Compound, System, Functional, Remark, min. Al-Ni bond distance [Å], Al-Ni bond length (max) [Å], d_min(Al–Al) [Å], Upper end of the Al–Al bond-length range [Å], Distance from surface Al to the bonded F atom of the adsorbate [Å], Distance from surface Al to the bonded C atom of the adsorbate [Å]
pristine NiAl (110) facet, "surface Al atom (bonded to 6 Ni and 3 Al, and to F and C of the adsorbate; 0.1 Å above the adsorbate-free surface's top heavy atom) beside reacted hexafluorobutadiene (split into 2 × F (on Al) and C4F4 (on Al and Ni)), areal coverage of 1.08 per square nanometer", r2SCAN+rVV10, other products may be lower, 2.47, 2.67, 2.79, 2.99, 1.93, 2.22